| Formula | Space group | Theory | Modulus of rigidity [GPa] | Elastic modulus [GPa] | Poisson coefficient | Crystal density [g/cm³] | Incompressibility K [GPa] | Universal anisotropy | measured |
|---|---|---|---|---|---|---|---|---|---|
| MgAl10O16 | R3m | r²SCAN | 113 | 287 | 0.27 | 3.64 | 207 | 0.93 | - |
| Zr6Os7Ga16 | Fm-3m | r²SCAN | 62.4 | 166 | 0.33 | 10.5 | 166 | 1.7 | - |
| MgIr3Al2 | P4/mmm | r²SCAN | 128 | 319 | 0.25 | 13.1 | 211 | 0.03 | - |
| C7H6ClNO4S | P-1 | r²SCAN+rVV10 | 7.0 | 18.3 | 0.32 | 1.84 | 15.3 | 5.1 | - |
| tetragonal Heusler Rh2CoSb | - | r²SCAN | 84.1 | 221 | 0.32 | 11 | 201 | 0.33 | - |
| C2H9GaN2 | Cc | r²SCAN+rVV10 | 5.3 | 13.4 | 0.25 | 1.74 | 8.8 | 1.3 | - |
| SrZrSb2 | R-3m | r²SCAN+rVV10 | 33.0 | 83.1 | 0.26 | 5.85 | 57.7 | 1.9 | - |
| indium(I) selenide (In2Se) | Cmcm | r²SCAN+rVV10 | 22.3 | 56.8 | 0.27 | 6.52 | 41.5 | 2.2 | In2Se (phase not stated): density = 6.17 g/cm³ |
| ZrNi6Ga | P4/mmm | r²SCAN | 84.0 | 220 | 0.31 | 8.93 | 195 | 0.85 | - |
| C15H12S4 | P2_12_12 | r²SCAN+rVV10 | 4.8 | 12.8 | 0.32 | 1.57 | 11.7 | 1.3 | - |
| Ba4AgSb3O12 | Im-3m | r²SCAN | 64.4 | 166 | 0.29 | 6.90 | 129 | 0.03 | - |
| Ca6Ge2N | Fm-3m | r²SCAN | 37.2 | 86.0 | 0.16 | 2.98 | 41.7 | 0.00 | - |